First-principles data

r2SCAN+rVV10 predicts that Sr2RhSi (R3m) has an imaginary dielectric function ε2 (interband only) at 0.5 eV of 40, an imaginary dielectric function ε2 (interband only) at 0.75 eV of 17, an imaginary dielectric function ε2 (interband only) at 1 eV of 9.0, an imaginary dielectric function ε2 (interband only) at 1.25 eV of 13, an imaginary dielectric function ε2 (interband only) at 1.5 eV of 10 and an imaginary dielectric function ε2 (interband only) at 2 eV of 6.1. r2SCAN predicts that MgRuSi (Fmmm) has a Si–Si nearest-neighbor distance of 2.35 angstrom, a nearest-neighbour bond length d(Ru–Si) of 2.37 angstrom and a nearest-neighbour bond length d(Mg–Ru) of 2.76 angstrom. r2SCAN+rVV10 gives MnH3C7O3 (P-1) a manganese electric field gradient (Vzz) of 8.56 ×10²¹ V/m², an electric field gradient asymmetry η at the manganese nucleus of 0.54, a Mn quadrupolar coupling constant CQ (absolute value) of 68.3 MHz and a highest zero-field quadrupole resonance frequency of the Mn nuclei of 19.5 MHz. r2SCAN predicts that KAmO3 (Pm-3m) has a formation energy per atom of -2.42 eV atom⁻¹.